DFT results

formula	space group	theory	theoretical least direct gap [eV]
MoF4	P1	r2SCAN+U+rVV10	2.58